formula & space group & case & method & remark & result \\
\hline
Ba$_{2}$ZrTiO$_{6}$ & Fm$\bar{3}$m, No. 225 & $\mathrm{Zr_{Ti}}^{×}$, 40-atom supercell, elemental reference states & PET-OMat-S (machine-learned potential) & - & formation energy -0.79 eV \\
Sc3Pd7 & C2/m & (100) surface, 21.1 Å film & HSE12s & doubtful: it includes the strain energy of another functional's geometry & surface energy per unit area 1.47 J/m² \\
Cd$_{4}$HgS$_{4}$Se & P1, No. 1 & $\mathrm{As_{S}}$ (site 4 of 4), substituted fraction x = 1/16 & r²SCAN & - & a 4.196 Å; lattice parameter b 5.956 Å; c-axis length 11.11 Å; ⟨d⟩ from the doped site to its 4 NNs 2.564 Å; volume change per atom 0.471 % \\
SnGe & Pmma & (001) surface, 12.3 Å film, hydrogen-capped & optPBE-vdW & - & density of states within about 0.2 eV of the Fermi energy 0.054 states/eV per atom \\
CuBi & - & $\mathrm{Ge_{Bi}}$ (11-fold site) in a sheet, substituted fraction x = 1/16 & r²SCAN & - & a 4.222 Å; lattice parameter b 5.082 Å; geometric thickness (center to center of the outermost atoms) 5.005 Å; ⟨d⟩ from the doped site to its 11 NNs 3.010 Å; change in the in-plane area per atom -1.343 % \\
Mn$_{2}$RhSe$_{4}$ & P1, No. 1 & $\mathrm{H_{i}}^{×}$, 35-atom supercell & r2SCAN+rVV10 & - & density of states within about 0.4 eV of the Fermi energy 0.346 states/eV per atom; spin polarisation in the vicinity of the Fermi level -33.55 %; net spin magnetisation per cell 3.601 μ_B; largest local spin magnetic moment μ$_{spin}$ 4.293 μ_B \\
Fe$_{2}$Cu$_{4}$AlIn$_{7}$ & C2, No. 5 & - & GGA-PBEsol & - & calculated band gap 0.00 eV \\
CePt & Cmcm & (110) surface, 7.2 Å film & GGA-PBEsol & - & net magnetic moment μ 0.41 μB/atom \\
CaCuSn & P$\bar{6}$2m, No. 189 & - & GGA-PBEsol & - & bulk modulus K 62 GPa \\
YSc$_{3}$C$_{2}$S$_{2}$ & P3m1, No. 156 & $\mathrm{C_{S}}^{×}$ (next to 3 Sc and 3 Y), 32-atom supercell, elemental reference states & PET-OMAD-S (machine-learned potential) & - & formation energy 6.15 eV \\
Sn3Pt2S8Se2 & P3m1 & neutral S vacancy (site 4 of 8), 60-atom cell, from the pure elements & r2SCAN+rVV10 & doubtful: it includes the strain energy of another functional's geometry & formation energy 2.46 eV \\
monoclinic MgWO$_{4}$(001) slab & - & t$_{film}$ = 9.9 Å & PET-OMat-S (machine-learned potential) & - & surface energy per unit area 1.24 J/m² \\
HfTaIr6 & Fm-3m & - & RPA@r2SCAN & - & heat of formation -0.80 eV/atom \\
ZrTeS$_{4}$ & P2/m, No. 10 & ultrathin sheet, 4-layer stack & r2SCAN+rVV10 & - & valence band maximum below the vacuum level 6.12 eV \\
YCuP(11$\bar{2}$0) slab & P$\bar{6}$m2, No. 187 & t$_{film}$ = 5.8 Å & HISS & doubtful: it includes the strain energy of another functional's geometry & surface energy per unit area 1.52 J/m² \\
chalcopyrite LiGaSe$_{2}$ & - & - & MGGAC & - & photon energy at which the absorption coefficient reaches 10 μm⁻¹ 4.072 eV; reflectance (589 nm) 15.68 %; optical constant n at 589 nm 2.311; extinction coefficient at 589 nm 0.000; optical constant n at 193 nm 2.422; extinction coefficient at 193 nm 1.522 \\